TlInAl2Po4 [P4/mcc] | r2SCANh (remark: doubtful: it includes the strain energy of another functional's geometry) | ΔE relative to the I422 configuration -0.678 meV atom⁻¹
RbKP6 [P4/nbm] | r2SCAN | ΔE relative to the I422 configuration -2.135 meV atom⁻¹